r²SCAN+U gives V2PaBa3O9 (Cm, no. 8) a saturation magnetization of 0.17 T.